Crystal & System & Theory & Remark & Result \\
\hline
free-standing HfO$_2$ slab (parent phase: polar orthorhombic Pca21, orientation: (110), cation layers: 4) & polar axis along c, clean surfaces & r2SCAN+rVV10 & not checked against measurements & mean bond length of O bound to 2 cations (at the surface) 1.99 Å; mean Bader charge of O bound to 2 cations (at the surface) -1.25 e; mean bond length of O bound to 3 cations (at the surface) 2.10 Å; mean Bader charge of O bound to 3 cations (at the surface) -1.31 e \\
free-standing Hf$_{0.5}$Zr$_{0.5}$O$_2$ slab (parent phase: polar orthorhombic Pca21, orientation: (001), cation layers: 4) & polarization along c, alternating Hf and Zr planes, 1×2 supercell, 1 O²⁻ moved from the negative to the positive surface per 53 Å² cell & r2SCAN+rVV10 & not checked against measurements; it may have no barrier to the lower form; only metastable & mean bond length of O bound to 2 cations (at the polarization's positive face) 1.98 Å; mean Bader charge of O bound to 2 cations (at the polarization's positive face) -1.24 e; mean bond length of O bound to 4 cations (at the polarization's positive face) 2.21 Å; mean Bader charge of O bound to 4 cations (at the polarization's positive face) -1.35 e \\
free-standing ZrO$_2$ slab (parent phase: polar orthorhombic Pca21, orientation: (101), cation layers: 8) & polar c direction, ε$_∥$ = +1.5% (biaxial), both faces bare & r2SCAN+rVV10 & not checked against measurements; it may have no barrier to the lower form; only metastable & mean bond length of O bound to 2 cations (at the polarization's negative face) 2.02 Å; mean Bader charge of O bound to 2 cations (at the polarization's negative face) -1.26 e; mean bond length of O bound to 3 cations (at the polarization's negative face) 2.15 Å; mean Bader charge of O bound to 3 cations (at the polarization's negative face) -1.32 e \\